orthorhombic GeSeS [Pmmn, no. 59], (4,4) superlattice
functional: r2SCAN+D3(BJ)
avg. distance from Se to its 2 NNs: 2.357 angstrom